PBEsol on HSE06 geometries predicts that a strontium dopant on a hafnium site paired with a fluorine dopant on an oxygen site (SrHf–FO) in ferroelectric orthorhombic HfO$_2$ (charge 0, spin 1/2, on the O site with 3 Hf at a mean 2.10 Å, about C1 symmetry, nucleus: Hf with 7 O at 2.03 to 2.27 Å, 3.99 Å from the atom with the most spin) (remark: this charge is never the stable one; the electron may be partly the host's own; the isotropic part lacks core polarization) has an isotropic ¹⁷⁷Hf hyperfine coupling a of 12.3 MHz and an axial ¹⁷⁷Hf hyperfine coupling b (A∥ = a + 2b) of 5.43 MHz.